Calculated properties

rutile SnO2 (P4_2/mnm), Ni_Sn center, charge -2, spin 1, about D2h symmetry, nucleus: O with 2 Sn at 1.99 to 2.01 Å and 1 Ni at 2.09 Å, 2.09 Å from the atom with the most spin, mean of 4 alike
functional: HSE06
l = 1 component of the spin population in the atom's PAW sphere: 0.026 electrons

HfSiO4 (I41/amd), P on Si's site next to Y on Hf's site, charge -1, spin 1/2, about C1 symmetry, nucleus: O with 1 P at 1.58 Å, 1 Hf at 2.24 Å and 1 Y at 2.32 Å, 1.58 Å from the atom with the most spin
functional: HSE06
remark: this charge is never the stable one
l = 1 component of the spin population in the atom's PAW sphere: 0.011 electrons

monoclinic Ga2O3, N_O-Ca_Ga, charge +3, spin 1/2, on the O site with 3 Ga at a mean 1.91 Å and the Ga site with 6 O at a mean 2.00 Å, about C1 symmetry, nucleus: N with 2 O at 1.33 to 1.36 Å and 1 Ga at 2.24 Å, part of the defect and with the most spin
functional: HSE06
l = 1 component of the spin population in the atom's PAW sphere: 0.461 electrons

anatase TiO2 (I41/amd), Mn on Ti's site, charge +1, spin 2, about Cs symmetry, nucleus: O with 3 Ti at 1.92 to 2.00 Å, 4.27 Å from the atom with the most spin, mean of 2 alike
functional: HSE06
remark: a lower, rearranged state exists; a state with opposed spins is lower; the ground state is unsure
l = 1 component of the spin population in the atom's PAW sphere: 0.030 electrons